Computed values

As1 Mn2 Se1 Tl1 (I4mm, no. 107) was studied in r²SCAN, where its density-of-states mass of the electrons equals 3.54 mₑ, its electron mass in the lightest direction equals 1.55 mₑ, its electron mass in the heaviest direction equals 2.15 mₑ, its electrons' distance to the next band at their edge equals 0.53 eV, its density-of-states mass of the holes equals 2.25 mₑ and its hole mass in the lightest direction equals 0.85 mₑ.

Ge1 O4 Tl4 (I4$_1$/a, no. 88) was studied in r²SCAN, where its density-of-states mass of the electrons equals 0.76 mₑ, its electron mass in the lightest direction equals 0.47 mₑ, its electron mass in the heaviest direction equals 0.49 mₑ, its electrons' distance to the next band at their edge equals 0.07 eV, its density-of-states mass of the holes equals 1.99 mₑ and its hole mass in the lightest direction equals 1.22 mₑ.

Within r2SCAN+D4, scandium oxyiodide (R$\bar{3}$m, no. 166) is found to have a density-of-states mass of the electrons of 4.24 mₑ, an electrons' least distance to the next band, among the states near their edge of 0.93 eV, an electron mass in the lightest direction of 1.06 mₑ, an electron mass in the heaviest direction of 37.04 mₑ, an electrons' distance to the next band at their edge of 1.02 eV and a density-of-states mass of the holes of 1.77 mₑ.

Zn2GeO4 (Pbam) was studied in r²SCAN, where its density-of-states mass of the electrons equals 0.235 mₑ, its electron mass in the lightest direction equals 0.238 mₑ, its electron mass in the heaviest direction equals 0.245 mₑ, its electrons' distance to the next band at their edge equals 2.58 eV, its density-of-states mass of the holes equals 4.736 mₑ and its hole mass in the lightest direction equals 1.259 mₑ.

Within r²SCAN, I1 Mo1 Te4 (P$\bar{1}$, no. 2) is found to have a density-of-states mass of the electrons of 0.81 mₑ, an electron mass in the lightest direction of 0.19 mₑ, an electron mass in the heaviest direction of 1.00 mₑ, an electrons' distance to the next band at their edge of 0.88 eV, a density-of-states mass of the holes of 1.35 mₑ and a hole mass in the lightest direction of 0.34 mₑ.

Ba1 P1 Rb1 (F$\bar{4}$3m, no. 216) was studied in r2SCAN+rVV10, where its density-of-states mass of the electrons equals 0.42 mₑ, its electron mass in the lightest direction equals 0.43 mₑ, its electron mass in the heaviest direction equals 0.43 mₑ, its electrons' distance to the next band at their edge equals 1.18 eV, its density-of-states mass of the holes equals 7.23 mₑ and its hole mass in the lightest direction equals 1.64 mₑ.

Within r²SCAN, W3Se4S2 (P-6m2) is found to have a density-of-states mass of the electrons of 0.94 mₑ, an electron mass in the lightest direction of 0.30 mₑ, an electrons' distance to the next band at their edge of 1.04 eV, a density-of-states mass of the holes of 1.34 mₑ, a hole mass in the lightest direction of 0.64 mₑ and a holes' distance to the next band at their edge of 0.34 eV.

Within r²SCAN, chalcopyrite zinc silicon arsenide is found to have a density-of-states mass of the electrons of 0.66 mₑ, an electron mass in the lightest direction of 0.31 mₑ, an electron mass in the heaviest direction of 0.49 mₑ, an electrons' distance to the next band at their edge of 0.23 eV, a density-of-states mass of the holes of 0.40 mₑ and a hole mass in the lightest direction of 0.29 mₑ.

α-quartz germanium oxide was studied in r²SCAN, where its density-of-states mass of the electrons equals 0.418 mₑ, its electron mass in the lightest direction equals 0.396 mₑ, its electron mass in the heaviest direction equals 0.439 mₑ, its least vertical distance from the electrons' band to the next, near its edge equals 4.29 eV, its density-of-states mass of the holes equals 24.047 mₑ and its hole mass in the lightest direction equals 4.439 mₑ.

Hf1 N2 Zn1 (P3m1, no. 156) was studied in r²SCAN, where its density-of-states mass of the electrons equals 7.40 mₑ, its electron mass in the lightest direction equals 0.75 mₑ, its electron mass in the heaviest direction equals 4.33 mₑ, its electrons' distance to the next band at their edge equals 2.07 eV, its density-of-states mass of the holes equals 1.19 mₑ and its hole mass in the lightest direction equals 0.44 mₑ.

Within r²SCAN, calcium orthostannate (Pbam, no. 55) is found to have a density-of-states mass of the electrons of 0.39 mₑ, an electron mass in the lightest direction of 0.33 mₑ, an electron mass in the heaviest direction of 0.46 mₑ, an electrons' distance to the next band at their edge of 1.55 eV, a density-of-states mass of the holes of 7.22 mₑ and a hole mass in the lightest direction of 2.16 mₑ.

Ca2 F2 Mn1 Sb2 Zn1 (R3m, no. 160) was studied in r²SCAN, where its density-of-states mass of the electrons equals 1.07 mₑ, its electron mass in the lightest direction equals 0.95 mₑ, its electron mass in the heaviest direction equals 2.23 mₑ, its electrons' distance to the next band at their edge equals 0.18 eV, its density-of-states mass of the holes equals 1.44 mₑ and its hole mass in the lightest direction equals 0.37 mₑ.

PbSi5O12 (C2/m) was studied in r²SCAN, where its density-of-states mass of the electrons equals 0.51 mₑ, its electron mass in the lightest direction equals 0.38 mₑ, its electron mass in the heaviest direction equals 0.80 mₑ, its electrons' distance to the next band at their edge equals 2.32 eV, its density-of-states mass of the holes equals 1.48 mₑ and its hole mass in the lightest direction equals 1.18 mₑ.

Po3 Rb1 Sc1 Zn1 (Cmcm, no. 63) was studied in r2SCAN+rVV10, where its density-of-states mass of the electrons equals 0.90 mₑ, its electron mass in the lightest direction equals 0.30 mₑ, its electron mass in the heaviest direction equals 1.92 mₑ, its electrons' distance to the next band at their edge equals 0.20 eV, its density-of-states mass of the holes equals 0.47 mₑ and its hole mass in the lightest direction equals 0.11 mₑ.

Within r²SCAN, O5 Te1 Th1 (Immm, no. 71) is found to have a density-of-states mass of the electrons of 0.43 mₑ, an electron mass in the lightest direction of 0.35 mₑ, an electron mass in the heaviest direction of 0.50 mₑ, an electrons' distance to the next band at their edge of 3.02 eV, a density-of-states mass of the holes of 6.25 mₑ and a hole mass in the lightest direction of 2.02 mₑ.

Cu1 Sc1 Se3 Sr1 (Cmcm, no. 63) was studied in r²SCAN, where its density-of-states mass of the electrons equals 0.86 mₑ, its electron mass in the lightest direction equals 0.43 mₑ, its electron mass in the heaviest direction equals 1.43 mₑ, its electrons' distance to the next band at their edge equals 0.37 eV, its density-of-states mass of the holes equals 0.76 mₑ and its hole mass in the lightest direction equals 0.31 mₑ.

Within r²SCAN, Cd1 K1 La1 O3 (R3m, no. 160) is found to have a density-of-states mass of the electrons of 0.49 mₑ, an electron mass in the lightest direction of 0.36 mₑ, an electron mass in the heaviest direction of 1.04 mₑ, an electrons' distance to the next band at their edge of 3.37 eV, a density-of-states mass of the holes of 4.42 mₑ and a hole mass in the lightest direction of 1.58 mₑ.

Cl4 O2 W1 Zn1 (Cm, no. 8) was studied in r2SCAN+D4, where its density-of-states mass of the electrons equals 7.32 mₑ, its electrons' least distance to the next band, among the states near their edge equals 0.03 eV, its electron mass in the lightest direction equals 0.91 mₑ, its electrons' distance to the next band at their edge equals 0.14 eV, its density-of-states mass of the holes equals 3.79 mₑ and its holes' least distance to the next band, among the states near their edge equals 0.02 eV.

K1 Sb1 Sn1 (P3m1, no. 156) was studied in r2SCAN+rVV10, where its density-of-states mass of the electrons equals 0.87 mₑ, its electron mass in the lightest direction equals 0.20 mₑ, its electron mass in the heaviest direction equals 0.36 mₑ, its electrons' distance to the next band at their edge equals 1.73 eV, its density-of-states mass of the holes equals 0.88 mₑ and its hole mass in the lightest direction equals 0.14 mₑ.

Within r²SCAN, B1 In1 N2 (R$\bar{3}$m, no. 166) is found to have a density-of-states mass of the electrons of 0.365 mₑ, an electron mass in the lightest direction of 0.309 mₑ, an electron mass in the heaviest direction of 0.529 mₑ, a least vertical distance from the electrons' band to the next, near its edge of 3.56 eV, a density-of-states mass of the holes of 5.15 mₑ and a hole mass in the lightest direction of 0.496 mₑ.

Within r²SCAN, calcium magnesium nitride (P$\bar{3}$m1, no. 164) is found to have a density-of-states mass of the electrons of 0.26 mₑ, an electron mass in the lightest direction of 0.22 mₑ, an electron mass in the heaviest direction of 0.29 mₑ, an electrons' distance to the next band at their edge of 2.26 eV, a density-of-states mass of the holes of 1.71 mₑ and a hole mass in the lightest direction of 0.68 mₑ.

As1 O8 P1 Sb2 (Pm, no. 6) was studied in r²SCAN, where its density-of-states mass of the electrons equals 1.62 mₑ, its electron mass in the lightest direction equals 0.59 mₑ, its electron mass in the heaviest direction equals 2.57 mₑ, its electrons' distance to the next band at their edge equals 0.80 eV, its density-of-states mass of the holes equals 1.22 mₑ and its hole mass in the lightest direction equals 0.47 mₑ.

hafnium triselenide (P2$_1$/m, no. 11) was studied in r2SCAN+D4, where its density-of-states mass of the electrons equals 2.15 mₑ, its electrons' least distance to the next band, among the states near their edge equals 0.15 eV, its electron mass in the lightest direction equals 0.14 mₑ, its electron mass in the heaviest direction equals 8.03 mₑ, its electrons' distance to the next band at their edge equals 0.29 eV and its density-of-states mass of the holes equals 2.13 mₑ.

C2 I2 Se1 Y4 (P$\bar{3}$m1, no. 164) was studied in r2SCAN+rVV10, where its density-of-states mass of the electrons equals 1.515 mₑ, its electron mass in the lightest direction equals 0.28 mₑ, its electron mass in the heaviest direction equals 5.928 mₑ, its electrons' distance to the next band at their edge equals 0.59 eV, its density-of-states mass of the holes equals 1.187 mₑ and its hole mass in the lightest direction equals 0.461 mₑ.